Relaxed structures from a DFT study of the gas-phase silylation Pt(CH3)2(cod) + Si2Cl6 → Pt(SiCl3)(CH3)(cod) + SiCl3CH3; cod: 1,5-cyclooctadiene

They can include metastable forms and fragments. Learned potentials proposed many of the starting structures.

A free molecule (9 C, 3 Cl, 15 H, 1 Pt and 1 Si atoms, singlet), relaxed in ωB97X-D3(BJ):
29
pbc="F F F"
Pt 0.807 -0.436 -0.342
C 1.815 -2.206 0.021
H 2.591 -2.016 0.783
H 1.11 -2.952 0.426
H 2.32 -2.662 -0.843
C -1.164 -1.11 0.757
H -1.124 -2.188 0.566
C -0.294 -0.611 1.692
H 0.353 -1.329 2.206
C -0.259 0.799 2.234
H -0.938 0.879 3.103
H 0.756 0.971 2.624
C -0.591 1.895 1.204
H -1.677 2.034 1.117
H -0.199 2.851 1.582
C 0.005 1.65 -0.175
H 0.86 2.278 -0.444
C -0.631 1.002 -1.225
H -0.25 1.203 -2.231
C -1.986 0.331 -1.189
H -1.996 -0.419 -1.996
H -2.77 1.066 -1.444
C -2.331 -0.363 0.143
H -2.73 0.359 0.868
H -3.142 -1.084 -0.041
Cl 4.369 -0.379 -1.263
Si 2.434 -0.094 -1.898
Cl 2.199 -1.298 -3.555
Cl 2.462 1.829 -2.681

The products' complex (10 C, 6 Cl, 18 H, 1 Pt and 2 Si atoms, singlet), relaxed in ωB97X-D3(BJ):
37
pbc="F F F"
Pt -0.229 -0.979 -0.561
C 0.721 -2.814 -0.445
H 0.04 -3.561 -0.003
H 1.603 -2.721 0.21
H 1.079 -3.218 -1.404
C 4.484 2.035 -0.113
H 5.235 1.254 0.084
H 4.988 3.011 -0.18
H 3.986 1.814 -1.068
C -1.319 -1.363 1.44
H -0.68 -2.144 1.867
C -2.193 -1.732 0.449
H -2.175 -2.778 0.124
C -3.35 -0.889 -0.052
H -3.719 -0.253 0.764
H -4.181 -1.562 -0.311
C -2.999 -0.044 -1.29
H -3.033 -0.685 -2.185
H -3.767 0.737 -1.442
C -1.629 0.595 -1.253
H -1.251 0.912 -2.231
C -0.972 1.092 -0.136
H -0.101 1.723 -0.328
C -1.559 1.194 1.265
H -1.113 2.073 1.753
H -2.636 1.404 1.194
C -1.299 -0.034 2.161
H -2.031 -0.056 2.989
H -0.311 0.069 2.631
Cl 1.817 3.478 0.925
Si 3.251 2.061 1.242
Cl 4.136 2.481 3.03
Cl 2.309 0.265 1.425
Si 1.32 -0.503 -2.161
Cl 3.262 -1.134 -1.878
Cl 0.767 -1.266 -3.998
Cl 1.55 1.537 -2.515

An intermediate (10 C, 6 Cl, 18 H, 1 Pt and 2 Si atoms, singlet), relaxed in ωB97X-D3(BJ):
37
pbc="F F F"
Pt -0.096 0.521 -0.569
C -0.306 -0.751 -2.321
H 0.457 -1.53 -2.416
H -0.278 -0.152 -3.241
H -1.299 -1.215 -2.278
C -1.782 1.409 -1.443
H -2.657 0.978 -0.935
H -1.833 2.5 -1.357
H -1.822 1.16 -2.508
C -1.31 -1.339 0.374
H -2.105 -1.431 -0.368
C -1.421 -0.317 1.281
H -2.298 0.329 1.212
C -0.607 -0.185 2.547
H -1.028 -0.871 3.304
H -0.759 0.827 2.944
C 0.898 -0.447 2.383
H 1.125 -1.509 2.563
H 1.434 0.117 3.159
C 1.493 -0.069 1.035
H 2.179 0.78 1.023
C 1.575 -0.963 -0.019
H 2.345 -0.782 -0.773
C 1.039 -2.377 0.012
H 1.737 -2.992 0.609
H 1.09 -2.782 -1.007
C -0.393 -2.536 0.558
H -0.365 -2.777 1.631
H -0.859 -3.404 0.069
Cl 2.556 0.273 -3.135
Si 1.36 1.542 -2.025
Cl 0.505 2.738 -3.433
Cl 2.784 2.617 -1.009
Si -0.246 2.562 0.692
Cl -0.103 4.295 -0.415
Cl -2.091 2.861 1.612
Cl 1.082 2.917 2.245
